Simulation summary

- low-density a-InGaZnO4 (5.24 g/cm³) with interstitial O, where at net charge 0 the defect is a peroxide dumbbell, its two O ends bound to In at 2.15/2.43 Å and 2.15/2.23 Å respectively: HISS (remark: a learned potential made the glass; not checked against measurements, and a related check on crystals missed; a single hole may be bound too weakly; one site in one model; includes a lasting rearrangement of the glass) U_eff -1.18 eV
- V_C near the 4H-SiC/SiO2 interface, SiO2 on both polar faces, SiO2 on silicon-face (0001) 4H-SiC, site in the SiC 1.3 Å away from interface 1, with 4 nearest-neighbour Si: DFT-r2SCAN (remark: one site in one model; the defect moves or rebonds away from this site; includes a wider rearrangement of the stack; the same calculation in HSE06 missed its lab check) U_eff (q = +1) 0.18 eV, U_eff (q = 0) 1.13 eV